| compound | system | functional | remark | result |
|---|---|---|---|---|
| graphite(0001) surface | one impact of a neutral 30 eV Ar atom, incident along the normal, aimed at a point 0.1 Å from the middle of the widest gap between the top atoms, on a line that passes 1.32 Å from C at the top and 1.36 Å from C at the top, slab at 0 K | PBEsol molecular dynamics | not checked against measurements; one trajectory, not a mean | kinetic energy of the reflected argon atom 2.98 eV; scattered Ar energy normalized to its incident energy 9.9 % |
| a-SiO2 (free OH areal density 1.4 nm⁻²) | one impact of a neutral 15 eV Ar atom, incident along the normal, aimed at a point 0.1 Å from the middle of the widest gap between the top atoms, on a line that passes 0.78 Å from O 3.4 Å below the top and 1.48 Å from Si 3.7 Å below the top, slab at 0 K | RPBE molecular dynamics | not checked against measurements; one trajectory, not a mean; a learned potential made the glass | kinetic energy of the reflected argon atom 1.93 eV; scattered Ar energy normalized to its incident energy 12.9 % |
| bare silicon (100) with p(2×2) dimer buckling | one impact of a neutral 15 eV Ar atom, incident along the normal, aimed at a point 0.1 Å from the highest Si atom, on a line that passes 0.10 Å from Si at the top and 1.82 Å from Si 1.4 Å below the top, slab at 0 K | r2SCAN molecular dynamics | not checked against measurements; one trajectory, not a mean | kinetic energy of the reflected argon atom 0.79 eV; scattered Ar energy normalized to its incident energy 5.3 %; angle of reflection θr of Ar relative to the normal 49 deg; scattering angle of reflected Ar relative to the incident direction 131 deg |